According to WC, a sheet of SnSSe (on the lattice of WSSe) has a DOS within ~0.2 eV of EF of 0.599 states/eV per atom.
At the optB86b-vdW level, NiSi in Pmmn shows a DOS within ~0.2 eV of EF of 0.288 states/eV per atom, a mean Fermi speed of 5.869 10⁵ m/s and an energy difference ΔE with respect to the P213 phase of -54.00 meV atom⁻¹.
According to LAK, CaTa2Pb2 in P4/nmm has a DOS within ~0.2 eV of EF of 1.200 states/eV per atom.
According to AM05, Hg4Sb in R-3m has a DOS within ~0.2 eV of EF of 0.372 states/eV per atom.
At the GGA-PBEsol level, ZrNbSi2 in Pmmm (at 10 GPa) shows a DOS within ~0.2 eV of EF of 0.536 states/eV per atom.
At the RPBE level, Pt6PbSb in P4/mmm (+1.5% uniaxial strain along [110]) shows a DOS within ~0.2 eV of EF of 0.555 states/eV per atom, a strain energy per atom of 0.954 meV atom⁻¹ and a uniaxial stress (tension positive) of 0.822 GPa.
According to WC, BaPtSn in P-6m2 has a DOS within ~0.2 eV of EF of 0.806 states/eV per atom.
At the DFT-LDA level, Ge2SiC in R3m shows a DOS within ~0.2 eV of EF of 0.278 states/eV per atom and a mean Fermi speed of 8.299 10⁵ m/s.
At the MS2 level, Au2CuSn in P-6m2 shows a DOS within ~0.2 eV of EF of 0.347 states/eV per atom and a mean Fermi speed of 9.513 10⁵ m/s.
At the r²SCAN+D4 level, Cu2OBr2 in Pmmm shows a DOS within ~0.2 eV of EF of 0.861 states/eV per atom, a spin polarization near the Fermi level of -60.79 % and a maximum local spin moment of 0.355 Bohr magnetons.
According to GGA-PBEsol, TiHfCO in R3m has a DOS within ~0.2 eV of EF of 0.349 states/eV per atom, a mean Fermi speed of 5.442 10⁵ m/s, an orientationally averaged unscreened plasma frequency of 5.546 eV, an unscreened plasma energy in the basal plane of 6.317 eV, a c-axis unscreened plasma energy of 3.531 eV and a direction-averaged ρλ of 10.76 10⁻¹⁶ Ω m².
At the WC level, FeB-type HfSi shows a DOS within ~0.2 eV of EF of 0.226 states/eV per atom.